First-principles data

When SiGe (F-43m) with Cd on 6.25% of the Ge sites (1.5×10²¹ cm⁻³) (ordered alloy, periodic array of neutral dopants, at the undoped r2SCAN lattice, site symmetry -43m) is calculated with DFT (r2SCAN) (remark: not checked against measurements), the interatomic distance from Cd averaged over its first nearest neighbors (1NN) is 2.504 Å, the off-centre displacement of cadmium is 0.00 Å and the average distance from the original host atom to its nearest neighbors before substitution is 2.402 Å.